formula, case, method, remark, log10 of the rate constant from the adsorbed state in s⁻¹ at 250 °C
"Ru (0001), bare", "reaction Ti(NMe2)4 → C8H23N4Ti* + H* (by C-H scission; Ti(NMe2)4 = tetrakis(dimethylamido)titanium) at a full inhibitor layer of acetylacetone (enol) (bound by Hacac → C5H7O2* + ½ H2; 2.5 per nm²), less one molecule per cell,, cell footprint 1.57 nm², gas pressure set to 10 Pa", transition-state theory on optB88-vdW//r2SCAN+rVV10, not checked against measurements; with estimated vibrations, 4.6